{"formula": "VN", "sg": "I41md", "case": "(110)-oriented surface, slab thickness = 6.6 Å", "xc": "HISS", "ionisation energy [eV]": 3.72}
{"formula": "Ru3PtGeSi3", "sg": "P4mm", "case": "(110)-oriented surface, slab thickness = 4.2 Å", "xc": "PBEsol+DMFT", "maximum long-time d-shell magnetic moment in the paramagnetic phase [Bohr magnetons]": 0.139, "largest unscreened (instantaneous) d-shell local moment [Bohr magnetons]": 1.481, "mass enhancement factor": 1.145}
{"formula": "Ge2Si5", "sg": "C2/m", "case": "(100)-oriented surface, H-terminated 15.7 Å slab", "xc": "DFT (r2SCAN)", "EA [eV]": 3.67}
{"formula": "Zr4H3F", "sg": "I-42m", "xc": "DFT-LDA", "remark": "doubtful: it includes the strain energy of another functional's geometry", "formation energy [eV/atom]": -0.97}
{"formula": "In2GaAl5N8", "sg": "Cm", "case": "Y_In defect (site 1 of 2), 1 out of 4", "xc": "r²SCANh", "calculated largest Eg near the Fermi energy [eV]": 3.360, "calculated E_LUMO − E_HOMO [eV]": 3.360}
{"formula": "Hf6VAs2", "sg": "P31m", "case": "Zr_Hf defect (12-fold site), 1 out of 18", "xc": "HSEsol", "electronic DOS in a window of about ±0.4 eV centered on the Fermi energy [states/eV per atom]": 0.567}
{"formula": "NaLi2AgI4", "sg": "Aem2", "xc": "DFT-LDA", "formation energy [eV/atom]": -1.20}
{"formula": "InGaSSe", "sg": "Cm", "case": "nanosheet, 1L", "xc": "r²SCAN+D3(BJ)", "remark": "doubtful", "ionisation energy [eV]": 5.72}
{"formula": "KH3Cu2S2O10", "sg": "C2/m", "xc": "hybrid DFT (HSE06)", "remark": "doubtful", "calculated largest Eg near the Fermi energy [eV]": 3.863}
{"formula": "Sc2Pd2Ag", "sg": "P4/mbm", "case": "Ni_Pd defect, 1 out of 12", "xc": "PET-OMat-S (machine-learned potential)", "substitution energy E_sub [eV]": 0.69}
{"formula": "Pt3Cu", "sg": "P4/mmm", "case": "(110)-oriented surface, slab thickness = 5.8 Å", "xc": "hybrid DFT (HSE06)", "E_vac − EF [eV]": 5.34}
{"formula": "B3N2P", "sg": "I-4m2", "case": "(100)-oriented surface, slab thickness = 5.5 Å", "xc": "rev-vdW-DF2", "remark": "doubtful: it includes the strain energy of another functional's geometry", "surface formation energy [J/m2]": 1.61}
{"formula": "LaOsGe3", "sg": "I4mm", "case": "Sn_Ge defect (6-fold site), x_Sn = 16.7%", "xc": "optB86b-vdW", "electronic DOS in a window of about ±0.4 eV centered on the Fermi energy [states/eV per atom]": 0.394}
{"formula": "Ni3In", "sg": "P63/mmc", "case": "As substituting for In, 1 in 6", "xc": "DFT (PBEsol)", "lattice constant a [Å]": 5.218, "cell length c [Å]": 4.153, "average distance from the dopant site to its 12 nearest neighbors [Å]": 2.548, "change in average atomic volume [%]": -2.087}
{"formula": "Cu2GaAsSe4", "sg": "I-42m", "case": "(100)-oriented surface, slab thickness = 14.2 Å", "xc": "DFT (r2SCAN)", "surface formation energy [J/m2]": 0.50}
{"formula": "AlN", "sg": "F-43m", "case": "Au_Al defect, 1 out of 16", "measured": "undoped AlN (zinc blende, F-43m): band gap 5.34 eV (indirect)", "xc": "hybrid DFT (HSE06)", "calculated largest Eg near the Fermi energy [eV]": 2.775, "calculated E_LUMO − E_HOMO [eV]": 0.216, "total spin magnetic moment of the cell [Bohr magnetons]": 2, "largest local spin magnetic moment μ_spin [Bohr magnetons]": 0.511}
{"formula": "SrLaCuTe3", "sg": "P21/m", "xc": "WC", "hole eff. mass (directional harmonic avg.) [m0]": 0.772}
{"formula": "InGaAl2P4", "sg": "P-4m2", "case": "V_Al^{0} defect (site 2 of 3), pure-element reservoirs, 32-atom supercell", "xc": "r²SCAN+D4", "formation enthalpy [eV]": 4.26}
{"formula": "Cs2TlSb", "sg": "Imm2", "case": "(100)-oriented surface, slab thickness = 11.5 Å", "xc": "HLE16", "ionisation energy [eV]": 2.26}
{"formula": "Zn2BiVO6", "sg": "P-1", "case": "As_O defect (site 1 of 6), 1 out of 24", "xc": "DFT (r2SCAN)", "total spin magnetic moment of the cell [Bohr magnetons]": 1, "largest local spin magnetic moment μ_spin [Bohr magnetons]": 0.341}
{"formula": "Mg2Zn3S5", "sg": "Imm2", "case": "(100)-oriented surface, slab thickness = 5.8 Å", "xc": "r²SCAN+D4", "surface formation energy [J/m2]": 0.72}
{"formula": "Mg4Sc4CoNi", "sg": "Cmmm", "xc": "mBEEF", "remark": "doubtful: it includes the strain energy of another functional's geometry", "formation energy [eV/atom]": -0.22}
{"formula": "Ba5P4", "sg": "Cmce", "case": "Te substituting for P (next to 1 P), 1 in 16", "xc": "hybrid DFT (HSE06)", "calculated largest Eg near the Fermi energy [eV]": 1.520, "calculated E_LUMO − E_HOMO [eV]": 0.000}
{"formula": "TaWSSe3", "sg": "P-3m1", "xc": "r²SCAN+rVV10", "electronic DOS in a window of about ±0.4 eV centered on the Fermi energy [states/eV per atom]": 0.322}
{"formula": "SrCuMnSe3", "sg": "Cmcm", "xc": "DFT (r2SCAN)", "formation energy [eV/atom]": -1.12}
{"formula": "SrAgO2", "sg": "C2/m", "xc": "DFT-LDA", "volume [Å³/atom]": 14.6}
{"formula": "HfTaCN", "sg": "R-3m", "case": "(11-20)-oriented surface, slab thickness = 4.8 Å", "xc": "DFT (r2SCAN)", "remark": "doubtful", "electronic DOS in a window of about ±0.2 eV centered on the Fermi energy [states/eV per atom]": 0.495}
{"formula": "monoclinic LaVO4", "case": "Sn_V defect, 1 out of 4", "xc": "DFT (PBEsol)", "total spin magnetic moment of the cell [Bohr magnetons]": 1, "largest local spin magnetic moment μ_spin [Bohr magnetons]": 0.523}
{"formula": "Fe6Ga2N", "sg": "P4/mmm", "xc": "DFT (PBEsol)", "electronic DOS in a window of about ±0.4 eV centered on the Fermi energy [states/eV per atom]": 0.892, "electron spin polarization in an energy window around EF [%]": -29.02, "largest local spin magnetic moment μ_spin [Bohr magnetons]": 2.284}
{"formula": "KInAs", "sg": "P-1", "xc": "r²SCAN+D3(BJ)", "remark": "doubtful", "electron effective mass m* [m0]": 0.20}
{"formula": "Y2PdGa", "sg": "Fm-3m", "xc": "HISS", "electronic DOS in a window of about ±0.4 eV centered on the Fermi energy [states/eV per atom]": 0.448}
{"formula": "Sc3PtGa2Al3", "sg": "P-62m", "xc": "DFT (PBEsol)", "bulk modulus [GPa]": 110}